Compound  Symmetry  Case  Method  Result
CuBa<sub>2</sub>O<sub>2</sub>Se  P4/mmm, #123  -  r2SCAN  work of adhesion to Pd(001) by r2SCAN 1.96 J/m²
strontium calcium molybdenum oxide (Sr<sub>2</sub>CaMoO<sub>6</sub>)  P2<sub>1</sub>/c, #14  -  r2SCAN  work of adhesion to Pd(001) by r2SCAN 1.05 J/m²; wetting ratio with Pd(001) by r2SCAN 0.30
double perovskite MoZnSr<sub>2</sub>O<sub>6</sub>  I4/m, #87  partner: Pd(001), face: (0 0 1)  r2SCAN  work of adhesion to Pd(001) by r2SCAN 1.28 J/m²; wetting ratio with Pd(001) by r2SCAN 0.37
La<sub>2</sub>SiO<sub>5</sub> (lanthanum oxyorthosilicate)  P2<sub>1</sub>/c, #14  -  r2SCAN  work of adhesion to Pd(001) by r2SCAN 0.78 J/m²; energy of the interface with Pd(001) by r2SCAN 1.73 J/m²; wetting ratio with Pd(001) by r2SCAN 0.22